{"compound": "double perovskite YNaCs2Cl6", "system": "at a pressure of 1.5 GPa", "method": "r²SCAN", "remark": "doubtful", "directionally averaged hole effective mass (harmonic mean) [m_e]": 1.670}
{"compound": "Al2AsSb", "space_group": "P-4m2", "method": "PBEsol+D3(BJ)+SOC", "directionally averaged hole effective mass (harmonic mean) [m_e]": 0.164}
{"compound": "Sc2Sn2O7", "space_group": "Fd-3m", "method": "r²SCAN", "directionally averaged hole effective mass (harmonic mean) [m_e]": 1.013}
{"compound": "monoclinic ordered Sc0.75In0.25N", "space_group": "P2_1/m", "system": "under uniaxial strain of +1.5% in the [100] direction, other dimensions fixed", "method": "SCAN", "directionally averaged hole effective mass (harmonic mean) [m_e]": 0.747}
{"compound": "monoclinic Ga2S3", "space_group": "Cc", "method": "LDA", "directionally averaged hole effective mass (harmonic mean) [m_e]": 0.519}
{"compound": "cubic ZrSrO3", "method": "SCAN", "remark": "doubtful", "directionally averaged hole effective mass (harmonic mean) [m_e]": 1.300}
{"compound": "ordered W0.5Mo0.5STe", "system": "nanosheet, in-plane strain: +3%, biaxial", "method": "vdW-DF-cx", "directionally averaged hole effective mass (harmonic mean) [m_e]": 2.719}
{"compound": "Na2Mn2AsSb", "space_group": "P4mm", "method": "LDA", "remark": "doubtful: the gap is so narrow that the bands may be inverted", "directionally averaged hole effective mass (harmonic mean) [m_e]": 0.390}